Simulation summary

compound & space group & method & ΔE$_{f}$ [eV/atom] \\
\hline
MgZr$_{2}$Si & P4/mmm & PET-MAD-S 1.6 (machine-learned potential) & -0.3 \\
Hf$_{2}$CrMn$_{3}$ & R-3m & DFT-PBEsol & -0.3 \\
VSn & R-3m & DFT-PBEsol & 0.3 \\
ordered K$_{0.5}$Rb$_{1.5}$Sr$_{2}$BiAs & Imm2 & DFT-PBEsol & -0.7 \\